First-principles data

Crystal; Symmetry; Functional; Result
CsCe(CO3)2; C2/c; r²SCAN+U; "density of states effective mass for electrons 23 m0; effective density of states for electrons at T = 300 K 2.7e+21 cm⁻³; energy separation to the next conduction band of the same spin 0.00 eV; opposite-spin CB edge relative to the overall CB minimum 0.72 eV; hole density-of-states effective mass 30 m0; VB effective density of states at 300 K 4.2e+21 cm⁻³"
K4Y3USe8; R-3m; r²SCAN+rVV10; "density of states effective mass for electrons 0.75 m0; effective density of states for electrons at T = 300 K 1.6e+19 cm⁻³; energy separation to the next conduction band of the same spin 0.00 eV; opposite-spin CB edge relative to the overall CB minimum 0.13 eV; hole effective mass 1.7 m0; hole density-of-states effective mass 2.3 m0"
orthorhombic ClO3SeTb; Pnma; r²SCAN; "density of states effective mass for electrons 13 m0; effective density of states for electrons at T = 300 K 1.1e+21 cm⁻³; spacing of the two lowest CBs 0.00 eV; hole effective mass 4.4 m0; hole density-of-states effective mass 7.5 m0; VB effective density of states at 300 K 5.2e+20 cm⁻³"
cubic strontium iron niobate (Sr2FeNbO6); Fm-3m; r²SCAN+U; "density of states effective mass for electrons 4.6 m0; effective density of states for electrons at T = 300 K 2.4e+20 cm⁻³; energy separation to the next conduction band of the same spin 0.00 eV; hole effective mass 1.3 m0; hole density-of-states effective mass 4.2 m0; VB effective density of states at 300 K 2.1e+20 cm⁻³"
trigonal Cl6HgLiU; P312; r²SCAN+rVV10; "density of states effective mass for electrons 21 m0; effective density of states for electrons at T = 300 K 2.5e+21 cm⁻³; energy separation to the next conduction band of the same spin 0.00 eV; hole effective mass 10 m0; hole density-of-states effective mass 8.3 m0; VB effective density of states at 300 K 6e+20 cm⁻³"
CaLa2FeO6; P-1; r²SCAN+U; "density of states effective mass for electrons 4.1 m0; effective density of states for electrons at T = 300 K 2.1e+20 cm⁻³; energy separation to the next conduction band of the same spin 0.01 eV; hole effective mass 14 m0; hole density-of-states effective mass 13 m0; VB effective density of states at 300 K 1.2e+21 cm⁻³"
tetragonal FrO4Re; I41/a; r²SCAN; "density of states effective mass for electrons 2.8 m0; effective density of states for electrons at T = 300 K 1.2e+20 cm⁻³; spacing of the two lowest CBs 0.01 eV; hole effective mass 16 m0; hole density-of-states effective mass 30 m0; VB effective density of states at 300 K 4.1e+21 cm⁻³"
TeO2; Pmc21; r²SCAN+rVV10; "density of states effective mass for electrons 2.2 m0; effective density of states for electrons at T = 300 K 8e+19 cm⁻³; spacing of the two lowest CBs 0.00 eV; hole effective mass 1.2 m0; hole density-of-states effective mass 2.5 m0; VB effective density of states at 300 K 1e+20 cm⁻³"
monoclinic AcCeRb2S4; P2/m; r²SCAN+rVV10; "density of states effective mass for electrons 7.7 m0; effective density of states for electrons at T = 300 K 5.3e+20 cm⁻³; energy separation to the next conduction band of the same spin 0.00 eV; opposite-spin CB edge relative to the overall CB minimum 0.14 eV; hole density-of-states effective mass 16 m0; VB effective density of states at 300 K 1.6e+21 cm⁻³"
orthorhombic FeLi3Na2O4; Pnnm; r²SCAN+U; "density of states effective mass for electrons 11 m0; effective density of states for electrons at T = 300 K 8.9e+20 cm⁻³; energy separation to the next conduction band of the same spin 0.00 eV; hole effective mass 5.1 m0; hole density-of-states effective mass 4.9 m0; VB effective density of states at 300 K 2.7e+20 cm⁻³"
Cs2SrCoF6; Fm-3m; r²SCAN+U; "density of states effective mass for electrons 9.2 m0; effective density of states for electrons at T = 300 K 7e+20 cm⁻³; energy separation to the next conduction band of the same spin 1.03 eV; opposite-spin CB edge relative to the overall CB minimum 1.12 eV; hole density-of-states effective mass 32 m0; VB effective density of states at 300 K 4.5e+21 cm⁻³"
monoclinic Ba4Mn3CmO12; C2/m; r²SCAN+U; "density of states effective mass for electrons 15 m0; effective density of states for electrons at T = 300 K 1.5e+21 cm⁻³; energy separation to the next conduction band of the same spin 1.65 eV; hole effective mass 4.3 m0; hole density-of-states effective mass 4.2 m0; VB effective density of states at 300 K 2.1e+20 cm⁻³"
cubic F6K2MnZn; Fm-3m; r²SCAN+U; "density of states effective mass for electrons 0.51 m0; effective density of states for electrons at T = 300 K 9e+18 cm⁻³; energy separation to the next conduction band of the same spin 1.76 eV; hole effective mass 1.6 m0; hole density-of-states effective mass 3.1 m0; VB effective density of states at 300 K 1.4e+20 cm⁻³"
rhombohedral F6K2LiSn; R-3m; r²SCAN; "density of states effective mass for electrons 1.5 m0; effective density of states for electrons at T = 300 K 4.4e+19 cm⁻³; spacing of the two lowest CBs 1.86 eV; hole effective mass 20 m0; hole density-of-states effective mass 18 m0; VB effective density of states at 300 K 1.9e+21 cm⁻³"
Tl2MnSnTe4; I-42m; r²SCAN+rVV10; "density of states effective mass for electrons 0.65 m0; effective density of states for electrons at T = 300 K 1.3e+19 cm⁻³; energy separation to the next conduction band of the same spin 0.14 eV; hole effective mass 0.54 m0; hole density-of-states effective mass 0.65 m0; VB effective density of states at 300 K 1.3e+19 cm⁻³"
tetragonal BaCu4O17P4Ti; P4212; r²SCAN; "density of states effective mass for electrons 9.8 m0; effective density of states for electrons at T = 300 K 7.7e+20 cm⁻³; energy separation to the next conduction band of the same spin 0.00 eV; hole effective mass 32 m0; hole density-of-states effective mass 20 m0; VB effective density of states at 300 K 2.2e+21 cm⁻³"